Simulation summary

Task: estimate the revTPSS result for Ga3 In1 N3 Sb1 (space group Cm, No. 8).
Answer: calculated E<sub>gap</sub> 0.00 eV

Q: What does HSEsol give for Ga1 In1 Se2 (space group P3m1, No. 156)?
A: The calculated E<sub>gap</sub> is 1.22 eV.